First-principles data

Crystal & Symmetry & Case & Functional & Remark & Result \\
\hline
α-quartz GeO₂ & - & F_O–V_Ge complex, charge -1, atom: F with 1 Ge at 1.72 Å, part of the defect & HSE06 ΔSCF on r2SCAN geometries & such values missed their lab check, which had only other elements & F 1s binding energy minus that of fluorine substituting for oxygen in charge state +1 -3.19 eV \\
diamond cubic Si & No. 227 & Pt_Si–Sn_Si complex, charge +1, spin 1/2, about Cs symmetry, nucleus: Si with 1 Pt at 2.34 Å and 3 Si at 2.34 to 2.39 Å, 4.04 Å from the atom with the most spin, mean of 2 alike & PBEsol on HSE06 geometries & - & Voronoi spin population of the atom 0.059 electrons \\
Q³ α-cristobalite SiO₂(101) surface (4.9 SiOH nm⁻²) & - & band of the antisymmetric C-H stretch of CH3 bonded to C (4 modes per cell) at the reacting site after the step O-H* + SiMe3(NEt2) → O-SiMe2(NEt2)* + CH4, 1.6 nm² surface cell & DFT (PBEsol) & not checked against measurements; the product may have lower forms; rough, from few k-points & sum of the two in-plane components of the infrared intensity per cell 56 km/mol \\
hydroxylated monoclinic HfO₂ (1̄11) facet with 2.3 terminal OH and 2.3 μ-OH groups per nm² & - & C atom (in C12H29N3Ta; bonded to 2 H, N and C; one of 4 alike) of the adsorbed product of the step O-H* + Ta(NtBu)(NEt2)3 → O-Ta(NtBu)(NEt2)2* + HNEt2, θ = 0.76 nm⁻² & r2SCAN ΔSCF on r2SCAN+rVV10 geometries & not checked against measurements; the product may have lower forms & core-level C 1s binding-energy shift (relative to C bonded to 2 H, N and C in gaseous Ta(NtBu)(NEt2)3, a mean over 6 such atoms) -0.44 eV; initial-state part of the C 1s shift (relative to C bonded to 2 H, N and C in gaseous Ta(NtBu)(NEt2)3, a mean over 6 such atoms) 0.59 eV; final-state (screening) part of the C 1s shift (relative to C bonded to 2 H, N and C in gaseous Ta(NtBu)(NEt2)3, a mean over 6 such atoms) -1.03 eV \\
hydroxylated alpha-Al₂O₃ (0001) surface with 15.3 bridging OH groups per square nanometre & - & reaction O-AlEt2* + O3 → O-AlEt(CH2CH2-OOOH)* (oxidant's insertion; following O-H* + AlEt3 → O-AlEt2* + C2H6; the grafted Al is bonded to one O and one OH of the surface), 1.37 nm² supercell & r2SCAN+rVV10 & not checked against measurements & energy of the product relative to the separated reactants -2.31 eV; energy of the product at the best site found, relative to the separated reactants -2.80 eV \\
first transition state for cleavage of the Si-N bond in the silicon nitride cluster model Si(NH₂)₂(OH)-N(SiH₃)₂ by aqueous H₂F₃⁻ & - & 3 further explicit waters, etchant at 1 mol/L, associative path; at this point: Si-F forms and H transfer & ωB97M-V/SMD//B3LYP-D4 & - & Si(central)–N(leaving) Wiberg index 0.74; partial charge on the central Si from IAO population analysis 1.78 e; leaving N atom charge (IAO) -1.33 e; Wiberg bond index of the forming Si–F bond 0.16 \\
beta-Ga2O3 & C2/m & Zr on Ga's site next to interstitial O, charge 0, spin 1/2, on the Ga site with 6 O at a mean 2.00 Å, about C1 symmetry, nucleus: O with 2 Ga at 1.86 to 1.92 Å, 1 O at 2.05 Å and 1 Zr at 2.06 Å, 2.05 Å from the atom with the most spin & HSE06 hybrid DFT & this charge is never the stable one & oxygen-17 hyperfine interaction tensor eigenvalue closest to zero -4.83 MHz; intermediate-magnitude principal value of the ¹⁷O hyperfine tensor -5.38 MHz; ¹⁷O principal hyperfine coupling constant (largest in magnitude) -144 MHz; core contribution to the ¹⁷O Fermi contact term 39.6 MHz \\
acetic acid-assisted hydrolysis of the Si-N bond of Si(NH₂)₃-N(SiH₃)₂ (a cluster model of silicon nitride) in aqueous solution & - & with 3 extra explicit water molecules and 1 M etchant, via an associative route & r2SCAN-D4/SMD//B3LYP-D4 & this method missed its lab check; no saddle was found, so a constrained structure stands in for it & free energy of the Si–O bond-forming transition state TS1 relative to the isolated reactants at 25 °C 17.4 kJ/mol \\